Calculated properties

CaGeSi (P2/m) by DFT-r2SCAN → absorption cross section per unit volume of a small sphere in water from 400 to 700 nm 7.2 μm²/μm³, absorption cross section per unit volume of a small sphere in water from 700 to 1350 nm 1.4 μm²/μm³